r²SCAN predicts that an O atom (bonded to 1 In, 1 Ga and 1 Zn; 3.32 Å from the defect) at interstitial H (charge +1; as a hydroxyl; nearest metals Ga at 2.2 Å, Zn at 2.3 Å, Zn at 2.4 Å, In at 3.1 Å and Ga at 3.1 Å) in low-density amorphous InGaZnO₄ (4.75 g/cm³) (remark: such values missed their lab check; a learned potential made the glass; includes a lasting rearrangement of the glass) has a nuclear quadrupole coupling constant C_Q of ¹⁷O of 5.15 MHz and a quadrupolar asymmetry of 0.30.

HSE06 on r²SCAN geometries predicts that an O atom (bonded to 2 Ga and 1 Zn; to 1 In, 2 Ga and 1 Zn without the defect; 2.69 Å from the defect) at an O vacancy (charge +2; the missing O was bonded to 2 Ga and 1 Zn; nearest metals Zn at 2.0 Å, Ga at 2.2 Å, Ga at 2.3 Å, Ga at 2.5 Å and Ga at 3.3 Å) in a-In–Ga–Zn–O with cation ratio In:Ga:Zn = 2:1:1 (remark: such values missed their lab check; a learned potential made the glass) has a nuclear quadrupole coupling constant C_Q of ¹⁷O of -3.63 MHz.

LAK on r²SCAN geometries predicts that an O atom (bonded to 2 In and 1 Zn at 1.90 to 2.11 Å) in a-In–Ga–Zn–O with cation ratio In:Ga:Zn = 5:1:3 (non-defective cell, melt-quench realization 1) (remark: such values missed their lab check; a learned potential made the glass) has a nuclear quadrupole coupling constant C_Q of ¹⁷O of 3.68 MHz.

HSE06 on r²SCAN geometries predicts that an O atom (bonded to 4 In at 2.13 to 2.26 Å) in amorphous In-Zn oxide (In:Zn = 2:1) (defect-free, quenched sample 2) (remark: such values missed their lab check; a learned potential made the glass) has a nuclear quadrupole coupling constant C_Q of ¹⁷O of 4.34 MHz.

LAK on r²SCAN geometries gives an O atom (bonded to 2 In and 2 Ga; 3.82 Å from the defect) at an O vacancy (charge +2; the missing O was bonded to 3 In and 1 Ga; nearest metals Ga at 2.0 Å, In at 2.3 Å, In at 2.5 Å, In at 2.7 Å and In at 3.3 Å) in amorphous indium-gallium oxide (1:1 In:Ga) (remark: such values missed their lab check; a learned potential made the glass) a nuclear quadrupole coupling constant C_Q of ¹⁷O of 1.49 MHz.

LAK on r²SCAN geometries gives an O atom (bonded to 2 Ga and 1 Zn; 2.75 Å from the defect) at interstitial H (charge -1; as H on metal; nearest metals Ga at 1.6 Å, Ga at 2.2 Å, Ga at 3.0 Å, Zn at 3.1 Å and Zn at 3.3 Å) in amorphous gallium-zinc oxide (1:1 Ga:Zn) (remark: such values missed their lab check; a learned potential made the glass; usually not the lowest form at this charge) a nuclear quadrupole coupling constant C_Q of ¹⁷O of 5.14 MHz.

r²SCAN predicts that an O atom (bonded to 1 In and 3 Zn; 3.75 Å from the defect) at interstitial H (charge -1; as a hydroxyl; nearest metals Zn at 2.3 Å, Zn at 2.3 Å, Zn at 2.6 Å, Zn at 2.7 Å and Zn at 2.9 Å) in amorphous indium-zinc oxide (1:5 In:Zn) (remark: such values missed their lab check; a learned potential made the glass; it may ionize in a larger cell; metals trap two of the electrons, and in HSE06 such forms are almost never as stable as charge +1) has a nuclear quadrupole coupling constant C_Q of ¹⁷O of -2.00 MHz and a quadrupolar asymmetry of 0.30.

HSE06 on r²SCAN geometries gives an O atom (bonded to 2 In, 1 Ga and 1 Zn at 1.86 to 2.39 Å) in a-In–Ga–Zn–O with cation ratio In:Ga:Zn = 1:3:2 (non-defective cell, melt-quench realization 2) (remark: such values missed their lab check; a learned potential made the glass) a nuclear quadrupole coupling constant C_Q of ¹⁷O of -2.65 MHz.

HSE06 on r²SCAN geometries gives an O atom (bonded to 1 In and 2 Ga; 2.53 Å from the defect) at an O vacancy holding one H (charge -1; as H on metal; the missing O was bonded to 2 In and 2 Ga; nearest metals In at 2.0 Å, In at 2.3 Å, Ga at 2.3 Å, Ga at 2.3 Å and In at 2.9 Å) in a-In–Ga–Zn–O with cation ratio In:Ga:Zn = 3:2:1 (remark: such values missed their lab check; a learned potential made the glass; it may ionize in a larger cell; metals trap two of the electrons, and in HSE06 such forms are almost never as stable as charge +1) a nuclear quadrupole coupling constant C_Q of ¹⁷O of 3.89 MHz.

r²SCAN with semicore states gives an O atom (bonded to 1 In and 3 Zn at 1.98 to 2.15 Å) in a-In–Ga–Zn–O with cation ratio In:Ga:Zn = 5:1:6 (non-defective cell, melt-quench realization 2) (remark: such values missed their lab check; a learned potential made the glass) a nuclear quadrupole coupling constant C_Q of ¹⁷O of 1.03 MHz.

r²SCAN predicts that an O atom (bonded to 3 In and 1 Zn at 2.04 to 2.21 Å) in amorphous indium-zinc oxide (1:2 In:Zn) (non-defective cell, melt-quench realization 1) (remark: such values missed their lab check; a learned potential made the glass) has a nuclear quadrupole coupling constant C_Q of ¹⁷O of 2.29 MHz and a quadrupolar asymmetry of 0.06.

r²SCAN gives an O atom (bonded to 1 Ga and 3 Zn; 2.83 Å from the defect) at interstitial H (charge -1; as H on metal; nearest metals Zn at 1.7 Å, Zn at 1.8 Å, Zn at 2.4 Å, Zn at 2.6 Å and Zn at 2.6 Å) in a-In–Ga–Zn–O with cation ratio In:Ga:Zn = 1:1:4 (remark: such values missed their lab check; a learned potential made the glass; usually not the lowest form at this charge) a nuclear quadrupole coupling constant C_Q of ¹⁷O of 2.88 MHz and a quadrupolar asymmetry of 0.36.

HSE06 on r²SCAN geometries gives an O atom (bonded to 4 Zn; 3.40 Å from the defect) at an O vacancy (charge +2; the missing O was bonded to 2 In and 2 Zn; nearest metals Zn at 2.1 Å, In at 2.4 Å, In at 2.5 Å, Zn at 2.5 Å and In at 3.2 Å) in a-In–Ga–Zn–O with cation ratio In:Ga:Zn = 3:1:2 (remark: such values missed their lab check; a learned potential made the glass) a nuclear quadrupole coupling constant C_Q of ¹⁷O of -2.49 MHz.

r²SCAN gives an O atom (bonded to 4 In; to 3 In without the defect; 3.33 Å from the defect) at an O vacancy (charge 0; the missing O was bonded to 3 In; nearest metals In at 1.8 Å, In at 1.8 Å, In at 2.5 Å, In at 3.4 Å and In at 3.7 Å) in In₂O₃ in the amorphous state (remark: such values missed their lab check; a learned potential made the glass) a nuclear quadrupole coupling constant C_Q of ¹⁷O of 3.62 MHz and a quadrupolar asymmetry of 0.65.

r²SCAN predicts that an O atom (bonded to 4 In at 2.11 to 2.34 Å) in amorphous In-Ga oxide (In:Ga = 3:1) (defect-free, quenched sample 3) (remark: such values missed their lab check; a learned potential made the glass) has a nuclear quadrupole coupling constant C_Q of ¹⁷O of 1.51 MHz and a quadrupolar asymmetry of 0.42.

r²SCAN gives an O atom (bonded to 3 In and 1 Zn; 3.83 Å from the defect) at an O vacancy (charge 0; the missing O was bonded to 3 In and 1 Zn; nearest metals Zn at 1.9 Å, In at 2.0 Å, In at 2.1 Å, In at 2.3 Å and In at 3.7 Å) in a-In–Ga–Zn–O with cation ratio In:Ga:Zn = 4:1:1 (remark: such values missed their lab check; a learned potential made the glass; it may ionize in a larger cell) a nuclear quadrupole coupling constant C_Q of ¹⁷O of -2.83 MHz and a quadrupolar asymmetry of 0.49.

HSE06 on r²SCAN geometries gives an O atom (bonded to 3 Ga; 2.66 Å from the defect) (the higher in coupling of 2 such) at an O vacancy holding one H (charge +1; as H on metal; the missing O was bonded to 3 Ga; nearest metals Ga at 1.7 Å, Ga at 1.9 Å, Ga at 2.5 Å, Ga at 3.1 Å and Ga at 3.5 Å) in Ga₂O₃ in the amorphous state (remark: such values missed their lab check; a learned potential made the glass) a nuclear quadrupole coupling constant C_Q of ¹⁷O of 4.87 MHz.

HSE06 on r²SCAN geometries predicts that an O atom (bonded to 1 In, 1 Ga and 2 Zn at 1.90 to 2.22 Å) in amorphous In-Ga-Zn oxide (In:Ga:Zn = 2:2:1) (defect-free, quenched sample 7) (remark: such values missed their lab check; a learned potential made the glass) has a nuclear quadrupole coupling constant C_Q of ¹⁷O of 1.24 MHz.

r²SCAN predicts that an O atom (bonded to 3 In and 1 Zn; 3.67 Å from the defect) at an O vacancy (charge +2; the missing O was bonded to 4 In; nearest metals In at 2.1 Å, In at 2.3 Å, In at 2.6 Å, In at 2.7 Å and Zn at 3.0 Å) in amorphous indium-zinc oxide (1:1 In:Zn) (remark: such values missed their lab check; a learned potential made the glass; includes a lasting rearrangement of the glass) has a nuclear quadrupole coupling constant C_Q of ¹⁷O of 2.57 MHz and a quadrupolar asymmetry of 0.56.

HSE06 on r²SCAN geometries gives an O atom (bonded to 1 In, 1 Ga and 1 Zn; 3.27 Å from the defect) at an O vacancy (charge +2; the missing O was bonded to 2 Ga and 1 Zn; nearest metals Zn at 2.1 Å, Ga at 2.3 Å, Ga at 2.8 Å, Zn at 3.1 Å and In at 3.1 Å) in a-In–Ga–Zn–O with cation ratio In:Ga:Zn = 2:1:2 (remark: such values missed their lab check; a learned potential made the glass) a nuclear quadrupole coupling constant C_Q of ¹⁷O of 4.22 MHz.

HSE06 on r²SCAN geometries predicts that an O atom (bonded to 1 In, 1 Ga and 2 Zn; 2.23 Å from the defect) at an O vacancy holding two H (charge 0; as two H on metals; the missing O was bonded to 1 Ga and 3 Zn; nearest metals Zn at 1.7 Å, Zn at 1.9 Å, Zn at 1.9 Å, Ga at 2.4 Å and In at 3.5 Å) in a-In–Ga–Zn–O with cation ratio In:Ga:Zn = 1:2:1 (remark: such values missed their lab check; a learned potential made the glass; includes a lasting rearrangement of the glass) has a nuclear quadrupole coupling constant C_Q of ¹⁷O of 3.87 MHz.

r²SCAN gives an O atom (bonded to 2 Ga and 1 Zn; 2.78 Å from the defect) at interstitial H (charge +1; as a hydroxyl; nearest metals Zn at 2.3 Å, Ga at 2.4 Å, Zn at 2.6 Å, Zn at 2.8 Å and Ga at 3.1 Å) in amorphous gallium-zinc oxide (2:1 Ga:Zn) (remark: such values missed their lab check; a learned potential made the glass) a nuclear quadrupole coupling constant C_Q of ¹⁷O of 5.16 MHz and a quadrupolar asymmetry of 0.80.

LAK on r²SCAN geometries gives an O atom (bonded to 1 Ga and 2 Zn; 2.96 Å from the defect) at an O vacancy (charge 0; the missing O was bonded to 2 Ga and 2 Zn; nearest metals Ga at 1.4 Å, Ga at 1.6 Å, Zn at 2.1 Å, Zn at 2.5 Å and Zn at 3.3 Å) in amorphous In-Ga-Zn oxide (In:Ga:Zn = 1:3:6) (remark: such values missed their lab check; a learned potential made the glass) a nuclear quadrupole coupling constant C_Q of ¹⁷O of 4.36 MHz.